Simulation summary

formula  space group  theory  volume [Å³/atom]
In3Se2S  Cm  r²SCAN+D3(BJ)  28.5
NiCoIrSi6 (nickel cobalt iridium silicide)  Imm2  DFT (PBEsol)  13.6